Simulation summary

HSE06-D3(BJ)//r2SCAN+rVV10 run on amorphous Al2O3 surface with an OH density of 7.2 nm⁻², reaction O-[C4H12NSi]* + MoO2Cl2 → O-MoOCl2(O[C4H12NSi])* at a full inhibitor layer of bis(dimethylamino)dimethylsilane (bound by SiMe2(NMe2)2 + H* → SiC4H12N* + C2H7N; 1.8 per nm²), less one molecule per cell,, in-plane cell area 1.11 nm² (remark: not checked against measurements; one patch of a glass that a learned potential made; other bonds change too; the slab has a lower form) finished: ΔE_rxn (separated reactants → adsorbed products) = -1.12 eV
r2SCAN+rVV10 run on P21/c monoclinic phase of HfO2 with La dopants on 6.25% of cation sites and Nb co-dopants on 6.25%, relaxed lattice parameters and positions (zero stress), one Hf28La2Nb2O64 SQS, no configurational averaging finished: mean qB(La) = 2.14 e, mean qB(Hf) = 2.72 e, mean qB(Nb) = 2.87 e, mean qB(O) = -1.35 e
HSE06 (relaxed in HSE06) run on F on O's site in amorphous In-Ga oxide (In:Ga = 2:1), at an O site originally bonded to In at 2.08 Å, In at 2.14 Å, In at 2.15 Å, In at 2.40 Å (remark: a learned potential made the glass; not checked against measurements; one site in one model) finished: (+1/−1) transition level below the conduction band = -1.44 eV
transition-state theory on rev-vdW-DF2//r2SCAN+rVV10 run on bare (110) face of tungsten, reaction Hf(NEtMe)4 → C12H31HfN4* + H* (by C-H scission; Hf(NEtMe)4 = tetrakis(ethylmethylamido)hafnium) at a full inhibitor layer of acetic acid (bound by AcOH → C2H3O2* + ½ H2; 7.4 per nm²), less one molecule per cell,, in-plane cell area 1.48 nm², pressure of the gas 10 Pa (remark: not checked against measurements; an unconfirmed saddle; with estimated vibrations) finished: Arrhenius activation energy Ea with the adsorbed state as initial state, T = 250 °C = 1.86 eV, log10 of the rate constant from the adsorbed state in s⁻¹ at 250 °C = -8.5, decadic logarithm of the reverse reaction rate constant, k in s⁻¹, at 250 °C = 9.2, decadic logarithm of the reaction probability per incident molecule at 250 °C = -25.4
PBEsol run on polar orthorhombic (Pca21) ZrO2, (011) film at +2% biaxial strain, single domain, axis 1 the long one and 3 along the polarization as counted from fluorite (remark: not checked against measurements) finished: 33 component of the piezoelectric stress tensor e = -1.75 C m⁻², 31 component of the piezoelectric stress tensor e = -2.73 C m⁻², 32 component of the piezoelectric stress tensor e = -2.21 C m⁻², 15 component of the piezoelectric stress tensor e = -0.52 C m⁻², 24 component of the piezoelectric stress tensor e = 0.71 C m⁻²
r2SCAN+rVV10 run on Lu-substituted wurtzite AlN (16.7% cation-site substitution), (0001)-oriented film at -1% epitaxial strain, biaxial, one Al40Lu8N48 special quasirandom structure, uniform switching through the hexagonal layered (h-BN-type) phase finished: volume per cation site at the transition state = 20.20 Å3, c/a ratio at the saddle point = 1.458, calculated band gap (at the transition state) = 2.66 eV
PBEsol + Boltzmann transport with a constant mean free path run on Ag2 Ba1 Ge2 (#139), r2SCAN-optimized geometry (remark: not checked against measurements) finished: orbital magnetoresistance with the field perpendicular to the current (three-axis average, field × mean free path = 100 T nm) = 0.78 %, orbital magnetoresistance with the field perpendicular to the current (three-axis average, field × mean free path = 1000 T nm) = 26 %, longitudinal orbital magnetoresistance Δρ/ρ at Bℓ = 100 T nm, averaged over three axes = 0.33 %, longitudinal orbital magnetoresistance Δρ/ρ at Bℓ = 1000 T nm, averaged over three axes = 10 %
rev-vdW-DF2 run on CH3NC(CH3)NCHO + O → CH3NC(CH3)NCO + OH reaction with all species adsorbed on Cu(111) (remark: this method missed its lab check) finished: activation barrier from reactants adsorbed at infinite separation = 1.35 eV
ωB97M-V/C-PCM//B3LYP-D4 with no outer waters run on the aqueous equilibrium [Ni(HO2)(H2O)5]⁺ + HO2⁻ ⇌ [Ni(HO2)2(H2O)4] + H2O, ligand, in any protonation state: peroxide (remark: the same calculation in ωB97M-V/SMD missed its lab check) finished: log10 of the complex formation constant at 25 °C = 12.5
B3LYP-D4/C-PCM run on second transition state in the aqueous oxidation of the Si-H bond of Si(SiH3)3-H (a cluster model of silicon) by H2O2 with NH3, 3 further explicit waters, etchant at 1 mol/L, its parts already together, multistep oxidation; at this point: H-O forms, Si-H breaks and O-O breaks finished: Si-H bond distance (bond to the leaving group) = 1.581 Å, imaginary frequency (absolute value) = 656 cm⁻¹
r2SCAN run on NiSi (Pnma), interstitial Cl (remark: not checked against measurements; a host atom left its site as it relaxed) finished: ΔEf relative to the most stable Cl site (Ni-rich limit set by E_f = 0 for a native defect) = 3.85 eV, ΔEf relative to the most stable Cl site (Si-rich limit set by E_f = 0 for a native defect) = 2.17 eV, ΔEf relative to the most stable Cl site (midpoint chemical potentials) = 2.80 eV
LAK with a full core hole on r2SCAN geometries run on amorphous In-Ga-Zn oxide (In:Ga:Zn = 2:1:2), O atom (neighbours Ga at 1.91 Å (which has 5 O), Zn at 1.99 Å (4 O), In at 2.17 Å (5 O), In at 2.30 Å (6 O)), defect-free, quenched sample 3, 1 eV broadening, energy scale calibrated to ZnO's measured peak (remark: not checked against measurements; a learned potential made the glass) finished: O K-edge XAS peak cross-section (1st of 2 peaks) = 1.16 Mb, X-ray absorption cross-section σ at the 2nd of 2 O K-edge peaks = 0.94 Mb